| compound | case | method | remark | result |
|---|---|---|---|---|
| melt-quenched amorphous InGaZnO4 (quench rate 270 K/ps) | O atom (neighbours Ga at 1.84 Å (which has 4 O), Zn at 1.96 Å (4 O), In at 2.15 Å (4 O); 2.68 Å from the defect) at an O vacancy (charge +1; the missing O was bonded to 2 In and 1 Ga; nearest metals In at 1.1 Å, In at 2.4 Å, Ga at 2.9 Å, Ga at 3.3 Å and Zn at 3.7 Å) | LAK on r2SCAN geometries | a learned potential made the glass; the structure isn't a minimum in HSE06; this form is never the stable one in HSE06 | site-projected s spin magnetisation (PAW sphere) 0.009 electrons; p spin population ρp inside the atom's PAW sphere 0.069 electrons |
| Si (Fd-3m) doped with 1.85 at.% substitutional In (9.2×10²⁰ cm⁻³) | periodic charge-neutral doping, pristine r2SCAN lattice constants, SOC not included | TASK on r2SCAN geometries | the same calculation in HSE06 missed its lab check; the mass is rough, as the band is strongly mixed | m*h,opt 0.355 m_e; ωp (unscreened) 1.89 eV |
| non-crystalline HfO2 with 6.7 surface OH groups per square nanometer | reaction [C4H9O3P]H* + Hf(OtBu)4 → [C4H9O3P]Hf(OtBu)3* + tBuOH (Hf(OtBu)4 = tetrakis(tert-butoxo)hafnium) at a full inhibitor layer of butylphosphonic acid (bound by BuPO3H2 + OH* → PC4H10O3* + H2O; 3.3 per nm²), less one molecule per cell,, A = 1.19 nm², P = 10 Pa | transition-state theory on r2SCAN+rVV10 | not checked against measurements; crowded by its periodic images; one patch of a glass that a learned potential made; with estimated vibrations | Arrhenius activation energy Ea with the adsorbed state as initial state, T = 250 °C 0.75 eV; log10 of the frequency factor for reaction of the adsorbed molecule in s⁻¹ at 250 °C 10.7; log10 of the first-order rate constant for reaction of the adsorbed species, in s⁻¹, at 250 °C 3.5 |
| Hf–O bond cleavage in Hf(OH)2F-OHf(OH)3 (a cluster model of HfO2) by HCl in aqueous solution | 3 extra explicit H2O, [preassociated etchant] = 1 M, via initial coordination of the entering group to the metal | B3LYP-D4/C-PCM | this method missed its lab check; the metal has fewer neighbors than in many solids, so may react far more easily than its film; the metal may hold too few waters; ωB97M-V's barriers on metals are below measured ones; forms with a further bridge, which can be much lower, were left out | increase in Gibbs energy at 25 °C across the pair of points setting the barrier in ωB97M-V 47.4 kJ/mol |